DFT results

crystal & symmetry & system & method & remark & ΔE relative to Pm-3m [meV/atom] \\
\hline
cesium lead trifluoride & I4/mcm & - & vdW-DF-cx & - & -9.72 \\
lead zirconium oxide & Amm2 & - & GGA-PBEsol & doubtful: it includes the strain energy of another functional's geometry & -24.63 \\
strontium tin oxide & Imma & - & GGA-PBEsol & - & -45.32 \\
rhombohedral barium titanium oxide & - & - & PW91 & - & -10.30 \\
tellurium & C2/m & - & PET-OMat-S (machine-learned potential) & doubtful: it includes the strain energy of another functional's geometry & 0.06 \\
body-centered cubic arsenic & - & - & r2SCAN meta-GGA & doubtful: it includes the strain energy of another functional's geometry & 468.2 \\
beta-tin elemental silicon & I4_1/amd & - & DFT-LDA & doubtful: it includes the strain energy of another functional's geometry & -70.76 \\
calcium tin oxide & R3m & - & rigid-ion Morse (force field) & - & -0.18 \\
elemental antimony & Cmmm & - & DFT-LDA & doubtful: it includes the strain energy of another functional's geometry & -20.80 \\
tetragonal perovskite lead titanium oxide & - & - & DFT-LDA & doubtful: it includes the strain energy of another functional's geometry & -10.36 \\
lead(II) selenide & Cmcm & - & r2SCAN meta-GGA & doubtful: it includes the strain energy of another functional's geometry & -224.5 \\
rhombohedral perovskite lanthanum gallium oxide & - & input structure in space group R3c & GGA-PBE & - & -60.06 \\
PbHfO3 & I4/m & - & rSCAN & doubtful: it includes the strain energy of another functional's geometry & 40.50 \\
sodium niobium oxide & R3m & - & SevenNet-0 (machine-learned potential) & - & -10.69 \\
lanthanum aluminum oxide & I4/mcm & - & GGA-PBE & doubtful: it includes the strain energy of another functional's geometry & -5.94 \\
NiGe & P63/mmc & - & SCAN & doubtful: it includes the strain energy of another functional's geometry & -283.6 \\
lead metastannate & P4mm & - & MACE-MPA-0 (machine-learned potential) & - & -21.66 \\
InWO3 & Pm-3m & input structure in space group R3c & GGA-PBE & - & -1.06 \\
cubic perovskite barium tin oxide & - & input structure in space group P4mm & GGA-PBEsol & - & -0.02 \\
cubic perovskite barium metagermanate & Pm-3m & input structure in space group C2/m & r2SCAN meta-GGA & - & -0.22 \\
bcc indium metal & - & - & GGA-PBEsol & doubtful & -81.05 \\
strontium zirconium oxide & Amm2 & - & PW91 & doubtful: it includes the strain energy of another functional's geometry & -4.44 \\
elemental bismuth & P6_3/mmc & - & GGA-PBE & doubtful & 82.96 \\
cubic perovskite BZO & - & Amm2 starting geometry & SevenNet-l3i5 (machine-learned potential) & - & 0.00 \\